Simulation summary

Interstitial S (S(i)) in BiInS3 (space group Pnma) was studied in r2SCAN+rVV10 with HSE06 band edges (remark: further charges may be stable), where its ZPL (e⁻ capture at q = +4) equals 1.22 eV, its relaxation energy for electron capture in charge state +4 equals 0.69 eV, its mean phonon energy of the q → q − 1 electron-capture transition with q = +4 equals 24 meV, its S (Huang–Rhys, lower bound) for e⁻ capture at q = +4 equals 28.4, its classical activation energy for non-radiative electron capture by a centre of charge +4 equals 0.10 eV and its vertical emission energy for radiative electron capture by the +4 state equals 0.52 eV.
Migration of the Zn interstitial in θ-Al2O3 (neutral) was studied in CCSD(T) embedded in RPA+ (remark: this method missed its lab check), where its migration energy along the [0 1 0] direction equals 0.53 eV.
Within r²SCAN, the (001) surface of Ba3Si4 (space group P42/mnm) (ending in half a plane of Ba over Ba, from the bulk band edges) is found to have an ionization energy of 2.51 eV.
A complex of P on the Si site and C on the Si site (P(Si)–C(Si)) in beta-Si3N4 was studied in r²SCAN (remark: C_Si–P_Si(-5) can rearrange into a lower defect; C_Si–P_Si(-5) has rearranged away from the named sites; the host may rearrange around C_Si–P_Si(-5); C_Si–P_Si(-5) may not be converged; some electrons of C_Si–P_Si(-5) may be the host's own; some electrons of P_Si(-3) may be the host's own), where its binding energy of the complex (energy released on pairing) for C(Si)′′ + P(Si)′′′ -> (C(Si)-P(Si))′′′′′ equals 0.27 eV.
A (101) slab of scheelite-type SrWO4 (top layer Sr, then O, from the bulk band edges) was studied in HSE06, where its EA equals 0.75 eV.
Within HSE06, Hf on Al's site next to Zr on Al's site in wurtzite AlN (space group P63mc) is found to have a binding energy of the complex (energy released on pairing) for Fermi level at the valence band maximum of -0.55 eV, a binding energy of the complex (energy released on pairing) for Fermi level in the middle of the gap of -0.55 eV, a binding energy of the complex (energy released on pairing) for Fermi level at the conduction band minimum of 1.42 eV and a binding energy of the complex (energy released on pairing) for neutral defects of 1.25 eV.
Within r²SCAN, a (110) slab of ScPd2Zn2 (space group C2/m) (top layer Zn, then Pd) is found to have an electron work function of 4.12 eV.
A vacant O site (Va(O)) in Ba2WO3F4 (space group Cc) (4a site at (0.06, 0.41, 0.18)) was studied in r2SCAN with HSE06 band edges (remark: further charges may be stable), where its free-to-bound emission linewidth at room temperature (hole capture in charge state +1) equals 0.80 eV.
Y on the Ca site (Y(Ca)) in cubic perovskite CsCaF3 (growth conditions giving the lowest defect formation energy) was studied in r2SCAN with HSE06 band edges (remark: further charges may be stable), where its formation energy with the Fermi level at midgap equals -2.61 eV.
Within r²SCAN, a (10-10) slab of Y5Ge3O (space group P6_3/mcm) (top layer Ge, then Y) is found to have an outward shift δz of outer Ge atoms with respect to mid-slab of -0.07 Å.
A (001) slab of BiSnBS4 (space group P2_1) (top layer Bi, then S) was studied in r2SCAN+rVV10, where its outward shift δz of outer Bi atoms with respect to mid-slab equals -0.07 Å.
Within r2SCAN with HSE06 band edges, Ni on the Mg site (Ni(Mg)) in Bi2Mg4O9 (space group P-3c1) (4d position, fractional coordinates 1/3, 2/3, 0.02) is found to have a no. of unpaired electrons for defect charge +2 of 0.00, a no. of unpaired electrons for defect charge +1 of 1 and a no. of unpaired electrons for defect charge 0 of 2.
Within r²SCAN, a (101) slab of Sr3Fe2O7 (space group I4/mmm) (top layer O, then FeO, O and Sr) is found to have an electron work function of 5.21 eV.
Mg on the Cu site (Mg(Cu)) in ordered CuIn0.5Al0.5Se2 (space group I-42m) was studied in HSE06, where its (1+/0) thermodynamic transition level above the valence band edge equals 1.16 eV and its (1+/0) thermodynamic transition level below the conduction band edge equals 0.01 eV.
B on Mg's site next to N on O's site in MgO (space group Fm-3m) was studied in PBE0 (remark: B_Mg–N_O(+4) has rearranged away from the named sites; B_Mg–N_O(+4) may not be converged), where its binding energy of the complex (energy released on pairing) for B(Mg)• + N(O)••• -> (B(Mg)-N(O))•••• equals 3.42 eV.
Fe migration by the interstitial mechanism in C (diamond-cubic, charge +1, unpaired electrons: 1) was studied in RPA+ on r2SCAN's orbitals, where its barrier to long-range migration in 3D equals 1.26 eV.